DFT results

At the HSE06 level, KNaTeBrCl5 in P1 shows a calculated energy gap of 3.69 eV.

According to AM05, IrPdO4 in Cmmm (+2.25% biaxial strain in the (001) plane) has a calculated energy gap of 0.00 eV.

At the AM05 level, FeRh2In in P4/mmm (-3% uniaxial strain along [100]) shows a calculated energy gap of 0.00 eV.

At the r²SCAN level, In4PBi2Sb in P-4m2 shows a calculated energy gap of 0.00 eV.

At the GFN1-xTB (tight binding) level, B4N3P in Cm (-1.5% biaxial strain in the (001) plane, other dimensions held) shows a calculated energy gap of 3.49 eV.

At the HSE06 level, NiSiGe in Pmn21 (on the lattice of PtSiGe) shows a calculated energy gap of 0.00 eV.

At the DSH level, Sc2WN4 in Fddd shows a calculated energy gap of 2.01 eV.

According to PBEsol+DMFT, HfTiGe2O8 in I-4 (on the lattice of HfZrGe2O8) has a calculated energy gap of 3.65 eV.